We ran HSE on Mn on Al's site in amorphous Al2O3 (mean over sites) (remark: this method failed its lab check; a learned potential made the glass; often metastable; the carrier often lies away from the defect) and found that its transition level above valence band (+2/+1) is 0.03 eV and its transition level below conduction band (+2/+1) is 5.43 eV.
We ran r²SCAN on a chromium atom occupying a silicon site (CrSi) in silicon-oxygen glass (33.3 at.% Si and 66.7 at.% O) (site-to-site average) (remark: the same calculation in HSE06 failed its lab check; a learned potential made the glass) and found that its transition level above valence band (+2/+1) is -0.68 eV, its transition level above valence band (+1/0) is 1.12 eV, its transition level above valence band (0/-1) is 3.82 eV and its transition level above valence band (-1/-2) is 6.44 eV.
When a cobalt atom occupying a zirconium site (CoZr) in zirconium-oxygen glass (33.3 at.% Zr and 66.7 at.% O) (site-to-site average) is calculated with r²SCAN (remark: the same calculation in HSE06 failed its lab check; a learned potential made the glass), the transition level above valence band (+1/0) is 0.38 eV, the transition level above valence band (0/-1) is 0.96 eV, the transition level above valence band (-1/-2) is 1.88 eV, the transition level above valence band (-2/-3) is 3.83 eV and the transition level above valence band (+1/-1) is 0.67 eV.
We ran HSE on interstitial K in amorphous Si2N2O (mean over sites) (remark: this method failed its lab check in oxides; a learned potential made the glass; the carrier often lies away from the defect) and found that its transition level above valence band (+1/0) is 3.59 eV and its transition level below conduction band (+1/0) is 1.09 eV.
We ran HSE on a sulfur atom occupying an oxygen site (SO) in titanium-oxygen glass (33.3 at.% Ti and 66.7 at.% O) (site-to-site average) (remark: this method failed its lab check; a learned potential made the glass) and found that its transition level above valence band (+2/0) is 2.78 eV and its transition level below conduction band (+2/0) is 1.46 eV.